Computed values

When WNi$_{2}$ in I4/mmm is calculated with GGA-PBEsol (remark: doubtful: it includes the strain energy of another functional's geometry), the E$_{f}$ is -0.03 eV per atom. We ran GGA-PBEsol on NbSi3C2Ge2 in Amm2 (at 2.5 GPa) and found that its V/N is 15.3 A^3/atom. When BaSrTiPbO$_{6}$ in Pmm2 ((001) plane strained biaxially by +2.4%) is calculated with PET-OMat-S (machine-learned potential), the V/N is 15.1 A^3/atom. When Ta$_{2}$WN$_{3}$ in P3 is calculated with r²SCAN, the calculated E$_{g}$ is 0.00 eV.